DFT results

HSEsol run on BaWO₄ in No. 88, under an applied pressure of 6 GPa finished: theoretical direct band gap = 6.343 eV